Simulation summary

Within r2SCAN, interstitial B at the coincidence interface of tetragonal MoSi₂(110) with Ti-terminated TiN(111) (one solute per 0.71 nm² of interface, lattice-matched at 4:9 surface cells with a 0.1° twist, mismatch strain of 0.9% and 0.6% taken up by TiN) (remark: not checked against measurements; an idealized interface, with no sites tried inside the TiN; the conductor would break within itself first) is found to have an energy to move a solute from an interstitial site in bulk MoSi₂ to the MoSi₂ fracture surface (negative if bound) of -1.52 eV.